DFT results

Task: estimate the r2SCAN+rVV10 on rev-vdW-DF2 geometries result for an ordered monolayer of the amine C10H6F17N (R-NH2 → RNH2*, R = 1H,1H,2H,2H-perfluorodecyl) on (111) face of bare copper (packing density 3.64 molecules/nm², 2 per supercell) (remark: not checked against measurements).
Answer: reaction energy per molecule relative to the uncoated surface and gas-phase molecules (negative = favorable) -1.62 eV and substrate workfunction (WF) before SAM deposition 4.93 eV

Task: estimate the r2SCAN+rVV10 on rev-vdW-DF2 geometries result for an ordered monolayer of the thiol C2H6S (R-SH → RS* + H*, R = ethyl, H* on a surface anion) on pristine (0001) face of the α polymorph of Al2O3 (packing density 3.41 molecules/nm², 2 per supercell) (remark: not checked against measurements).
Answer: reaction energy per molecule relative to the uncoated surface and gas-phase molecules (negative = favorable) -1.66 eV

Task: estimate the rev-vdW-DF2 result for an ordered monolayer of the sulfonic acid C4H10O3S (R-SO3H → RSO3* + H*, R = butyl, H* on a surface anion) on adsorbate-free anatase TiO2(101) (packing density 2.58 molecules/nm², 1 per supercell) (remark: not checked against measurements).
Answer: reaction energy per molecule relative to the uncoated surface and gas-phase molecules (negative = favorable) -2.04 eV and reaction energy per unit area relative to the uncoated surface and gas-phase molecules (negative = favorable) -5.3 eV/nm²

Q: What does r2SCAN+rVV10 on rev-vdW-DF2 geometries give for an ordered monolayer of the alcohol C18H38O (R-OH → RO* + ½ H2, R = octadecyl) on bare Mo(110) (4.77 molecules per nm², 1 per cell) (remark: not checked against measurements)?
A: The reaction energy per molecule relative to the uncoated surface and gas-phase molecules (negative = favorable) is -3.23 eV and the substrate workfunction (WF) before SAM deposition is 4.76 eV.

Q: What does optB88-vdW on rev-vdW-DF2 geometries give for an ordered monolayer of the silanetriol C4H12O3Si (O-H* + R-Si(OH)3 → O-Si(OH)2R* + H2O, R = butyl) on hydroxylated (0001) surface of α-quartz SiO2 (geminal silanols, 9.7 OH/nm²) (packing density 4.87 molecules/nm², 1 per supercell) (remark: not checked against measurements; the silanes aren't cross-linked; includes a rearrangement of the surface)?
A: The reaction energy per molecule relative to the uncoated surface and gas-phase molecules (negative = favorable) is -0.97 eV.

Q: What does BEEF-vdW on rev-vdW-DF2 geometries give for an ordered monolayer of the phosphonic acid C12H27O3P (R-PO(OH)2 → RPO3* + H2, R = dodecyl) on pristine TiN(100) (packing density 3.2 molecules/nm², 2 per supercell) (remark: not checked against measurements)?
A: The reaction energy per molecule relative to the uncoated surface and gas-phase molecules (negative = favorable) is -3.55 eV and the substrate workfunction (WF) before SAM deposition is 3.14 eV.

Q: What does r2SCAN+rVV10 on rev-vdW-DF2 geometries give for an ordered monolayer of the phosphonic acid C12H11O3P (R-PO(OH)2 → RPO3H* + H*, R = biphenyl-4-yl, H* on a surface anion) on clean monoclinic HfO2(-111) (packing density 4.58 molecules/nm², 2 per supercell) (remark: not checked against measurements; a proton has passed between the heads, so the equation gives their average form)?
A: The reaction energy per molecule relative to the uncoated surface and gas-phase molecules (negative = favorable) is -3.48 eV.

Task: estimate the BEEF-vdW on rev-vdW-DF2 geometries result for an ordered monolayer of the carboxylic acid C7H6O2 (R-COOH → RCOO* + ½ H2, R = phenyl) on bare W(110) (4.04 molecules per nm², 2 per cell) (remark: not checked against measurements).
Answer: reaction energy per molecule relative to the uncoated surface and gas-phase molecules (negative = favorable) -2.16 eV and substrate workfunction (WF) before SAM deposition 5.07 eV

Q: What does BEEF-vdW on rev-vdW-DF2 geometries give for an ordered monolayer of the alkyne C20H38 (Si-H* + R-C≡CH → Si-CH=CHR*, R = octadecyl) on Si(100)-(2×1), with one H on each dimer atom (3.38 molecules per nm², 2 per cell) (remark: not checked against measurements)?
A: The reaction energy per molecule relative to the uncoated surface and gas-phase molecules (negative = favorable) is -2.75 eV.

Task: estimate the optB88-vdW on rev-vdW-DF2 geometries result for an ordered monolayer of the thiol C18H38S (R-SH → RS* + H*, R = octadecyl, H* on a surface anion) on pristine GaN(10-10) (packing density 2.43 molecules/nm², 2 per supercell) (remark: not checked against measurements).
Answer: reaction energy per molecule relative to the uncoated surface and gas-phase molecules (negative = favorable) -4.75 eV

Q: What does r2SCAN+rVV10 on rev-vdW-DF2 geometries give for an ordered monolayer of the phosphonic acid C6H7O3P (R-PO(OH)2 → RPO3* + H2, R = phenyl) on (0001) face of bare ruthenium (packing density 4.54 molecules/nm², 2 per supercell) (remark: not checked against measurements)?
A: The reaction energy per molecule relative to the uncoated surface and gas-phase molecules (negative = favorable) is -2.52 eV and the substrate workfunction (WF) before SAM deposition is 5.16 eV.

Task: estimate the BEEF-vdW on rev-vdW-DF2 geometries result for an ordered monolayer of the sulfonic acid C8H18O3S (R-SO3H → RSO3* + H*, R = octyl, H* on a surface anion) on pristine Cu2O(111) (packing density 4.84 molecules/nm², 3 per supercell) (remark: not checked against measurements; a non-stoichiometric surface may be more stable; not every molecule is bonded to the surface; protons moved, so the layer isn't quite the equation's product; includes a rearrangement of the surface).
Answer: reaction energy per molecule relative to the uncoated surface and gas-phase molecules (negative = favorable) -1.92 eV